Calculated properties

crystal & space group & case & functional & N(E) within ~0.4 eV of E$_F$ [states/eV per atom] \\
\hline
L12 Ni3Ge & Pm-3m & In substituting for Ge, 1 in 8 & BEEF-vdW & 0.875 \\
WSn$_3$S$_4$Se$_4$ & R3m & - & LDA+SOC & 0.438 \\